LAK run on CoIrPdNi5Si8 (Pm, No. 6) (remark: doubtful: it includes the strain energy of another functional's geometry) finished: CoPd2Ni5Si8–CoIr2Ni5Si8 mixing energy (Pm endmembers as reference) = -3.075 meV per atom